Calculated properties

compound, symmetry, case, method, remark, result
wurtzite CdS, P6_3mc, "Ta atom occupying a Cd lattice site, chemical potentials referenced to the elemental phases", r2SCAN+rVV10 with HSE06 band edges, not checked against measurements, midgap formation energy 0.65 eV; lowest-formation-energy charge state at midgap 2 e
"EtNH2 adsorbed on Si0.5Ge0.5(100)-(2×1), with one H on each dimer atom", -, "adsorbed without dissociation, 0.82/nm²", ωB97M-V//r2SCAN+rVV10, not checked against measurements; one random arrangement of the alloy, "energy of adsorption, negative when adsorption is favorable -0.40 eV"
gaseous ZrHF⁻, -, "doublet, anion of: fluorohydridozirconium", ωB97X-D3(BJ), -, ZPVE 0.141 eV
amorphous Al2O3 with 7.2 OH per nm², -, "surface O atom (bonded to H and Al, and to Al of the adsorbate; 0.1 Å below the adsorbate-free surface's top heavy atom) beside intact adsorbed AlCl3, coverage 0.90 per nm²", r2SCAN+rVV10, "one small patch, and a learned potential made the glass; the surface is metastable, as it has a lower form; a bond of the surface opens", bond length d(O-H) 0.97 Å; bond length d(O-Al) 1.84 Å; O–Al(ads) bond length 1.80 Å
"initially bare NiAl(110), after adsorbing 13.0 F per nm²", -, "removal of one surface atom as AlF3(g), 0.92 nm² cell", r2SCAN+rVV10, "not checked against measurements; a rebuilt layer, which a real surface needn't reach; an upper bound", "ΔE_rem (minimum over sites found, any ligands supplied by the surface) 3.67 eV"
3C-SiC, F-43m, "W atom occupying a C lattice site, charge state +4, W relaxed off-center, resembling an interstitial–vacancy pair", DFT (PBEsol), -, on-site force constant of W along the softest direction 26.8 eV/Å²; intermediate principal value of the onsite force-constant tensor Φ_ii of the tungsten atom 38.7 eV/Å²; on-site spring constant k_max of tungsten in the direction of greatest stiffness 38.7 eV/Å²
o-Hf0.5Zr0.5O2(100)/a-Al2O3 heterostructure, -, O atom (bonded to 2 Hf at 2.10 to 2.27 Å and 2 Zr at 2.13 to 2.26 Å; 5.4 Å into the orthorhombic Hf0.5Zr0.5O2 from the interface) in a stack, PBEsol ΔSCF on HSE06 geometries, atoms' shifts narrowly missed their lab check; one small model of the interface; the alloy is an ordered stand-in, O 1s binding energy minus its mean value inside the orthorhombic Hf0.5Zr0.5O2 0.22 eV; initial-state part of the O 1s shift (relative to the mean line inside the orthorhombic Hf0.5Zr0.5O2) 0.19 eV; final-state (screening) part of the O 1s shift (relative to the mean line inside the orthorhombic Hf0.5Zr0.5O2) 0.03 eV
the reaction CHC* → C2* + H* on Si-terminated TaSi2(10-12), -, -, r2SCAN+rVV10//rev-vdW-DF2, not checked against measurements, "reaction energy relative to isolated adsorbed species, without coadsorbate interactions 0.90 eV"
gas-phase DEA pathway of Ni(OH)2 with Ni(OH)⁻ as the ionic fragment and OH as the neutral fragment, -, -, CCSD(T)//ωB97X-D3(BJ), not checked against measurements; a ground state's spin is unsure, 0 K thermochemical limit for the reaction 3.14 eV
amorphous InGaZnO4 of low density (4.75 g/cm³), -, "O atom (bonded to 2 In and 1 Ga; to 2 In, 1 Ga and 1 Zn without the defect; 2.31 Å from the defect) at an O vacancy (charge +2; the missing O was bonded to 2 In and 1 Ga; nearest metals In at 2.1 Å, In at 2.3 Å, Ga at 2.7 Å, Ga at 3.3 Å and Ga at 3.9 Å)", LAK on r2SCAN geometries, such values missed their lab check; a learned potential made the glass, ¹⁷O quadrupolar coupling constant C_Q 3.71 MHz
decomposition of CH3CCHCCH2* to CH2CCHCCH2* and H* on the Sc/Si-terminated (010) surface of ScSi indexed with c < a < b, -, -, optB88-vdW//rev-vdW-DF2, the same calculation in rev-vdW-DF2 missed its lab check, activation energy (E_a) relative to the adsorbed reactant state 1.04 eV
ring-C5 adsorbed on Mo(321), -, ring-C5: a ring of bare carbon atoms, rev-vdW-DF2, this method missed its lab check, formation energy relative to CH4(g) and H2(g) 7.25 eV
gaseous IrHCl3, -, name: trichlorohydridoiridium, CCSD(T)//ωB97X-D3(BJ), not checked against measurements, vertical ionization energy 9.45 eV; first adiabatic ionization energy 9.12 eV; vertical electron affinity EA_v 3.16 eV; adiabatic electron affinity E_ea 3.53 eV; vertical detachment energy of the anion 3.74 eV
clean GaAs(110), -, "reaction Si (adatom) + Ga (top layer) → Si (top layer) + Ga (adatom) (incorporation of an adatom), 1.35 nm² cell", rev-vdW-DF2//r2SCAN+rVV10, not checked against measurements, incorporation energy (negative if favorable) -0.93 eV
a free-standing (001) film of 6 cation layers cut from monoclinic (P21/c) Hf0.5Zr0.5O2, -, "Hf and Zr in alternate planes, with 2 × (O replaced by 2 F) on each face per 27 Å² cell", r2SCAN+rVV10, the same calculation in HSE06 missed its lab check; the k-mesh can miss a band edge, ionization energy from the bulk VBM averaged over both surfaces 9.42 eV
V_W with a neighbouring H adatom in free-standing 1L 2H-WSe2, -, -, HSE06 hybrid DFT, "such sites, shapes and spins missed their lab check", "perpendicular height of the H atom above the sheet's outermost atomic plane for q = 0 1.18 Å; q_Bader(H), charge state 0 -0.09 e; d(H–Se) to the nearest neighbour at q = -1 1.49 Å; perpendicular height of the H atom above the sheet's outermost atomic plane for q = -1 1.15 Å; q_Bader(H), charge state -1 -0.11 e; d(H–Se) to the nearest neighbour at q = -2 1.49 Å"